{"formula": "Zn₂FeV₃O₁₁", "sg": "P-1, #2", "xc": "r2SCAN+U", "density [g/cm³]": 4.13}
{"formula": "LuTaOs₄Sn₂", "sg": "P4/mmm, #123", "xc": "DFT (r2SCAN)", "density [g/cm³]": 16.78, "energy above competing phases [meV/atom]": 129, "cohesive energy [eV/atom]": 6.57, "states at Fermi level [per eV per atom]": 0.01}
{"formula": "Sr₃TaO₅", "sg": "R-3, #148", "xc": "DFT (r2SCAN)", "density [g/cm³]": 5.93, "energy above competing phases [meV/atom]": 61, "cohesive energy [eV/atom]": 6.12}
{"formula": "Sc₂SeS₂", "sg": "C2/c, #15", "xc": "r2SCAN+rVV10", "density [g/cm³]": 3.52, "energy above competing phases [meV/atom]": 43, "cohesive energy [eV/atom]": 5.55}
{"formula": "MgAl(PO₄)F₂", "sg": "Pna2₁, #33", "xc": "DFT (r2SCAN)", "density [g/cm³]": 3.45, "energy above competing phases [meV/atom]": 29, "cohesive energy [eV/atom]": 5.57}
{"formula": "Cu₂Mg₃O₅", "sg": "C2/m, #12", "xc": "r2SCAN+U", "density [g/cm³]": 4.85, "energy above competing phases [meV/atom]": 29}
{"formula": "Mg₂VSe₄F", "sg": "Pm, #6", "xc": "r2SCAN+rVV10", "density [g/cm³]": 4.67, "energy above competing phases [meV/atom]": 112, "cohesive energy [eV/atom]": 4.03, "states at Fermi level [per eV per atom]": 0.15}
{"formula": "Pd₂CoSb", "sg": "I4/mmm, #139", "xc": "DFT (r2SCAN)", "density [g/cm³]": 10.36, "energy above competing phases [meV/atom]": 223, "cohesive energy [eV/atom]": 3.98, "states at Fermi level [per eV per atom]": 0.41}
{"formula": "W₂RuSi₃", "sg": "Pnma, #62", "xc": "DFT (r2SCAN)", "density [g/cm³]": 10.58, "energy above competing phases [meV/atom]": 165, "cohesive energy [eV/atom]": 6.25, "states at Fermi level [per eV per atom]": 0.71}
{"formula": "MnHfTi₄N₅", "sg": "P4/nmm, #129", "xc": "DFT (PBEsol)", "density [g/cm³]": 7.57, "energy above competing phases [meV/atom]": 45, "states at Fermi level [per eV per atom]": 0.46}
{"formula": "Ba₄CuInBi₄", "sg": "P-1, #2", "case": "NM calculation", "xc": "DFT (r2SCAN)", "density [g/cm³]": 6.70, "cohesive energy [eV/atom]": 3.24, "states at Fermi level [per eV per atom]": 0.026}
{"formula": "Mg₃Nb₄CrC₈", "sg": "R-3m, #166", "xc": "DFT (PBEsol)", "density [g/cm³]": 5.73, "states at Fermi level [per eV per atom]": 0.30}
{"formula": "La₂ZnNiS₆", "sg": "P2₁2₁2₁, #19", "xc": "r2SCAN+rVV10", "density [g/cm³]": 4.76, "energy above competing phases [meV/atom]": 80, "cohesive energy [eV/atom]": 4.88}
{"formula": "TiIr₂O₆", "sg": "P4₂/mnm, #136", "xc": "DFT (r2SCAN)", "density [g/cm³]": 9.19, "energy above competing phases [meV/atom]": 51, "cohesive energy [eV/atom]": 5.69, "states at Fermi level [per eV per atom]": 0.32}
{"formula": "Au₃AlO₄", "sg": "P-1, #2", "xc": "DFT (r2SCAN)", "density [g/cm³]": 10.94, "energy above competing phases [meV/atom]": 65, "cohesive energy [eV/atom]": 4.20}
{"formula": "Mg3RuO5", "sg": "C2/m", "xc": "DFT (r2SCAN)", "density [g/cm³]": 4.48, "energy above competing phases [meV/atom]": 77, "cohesive energy [eV/atom]": 5.15}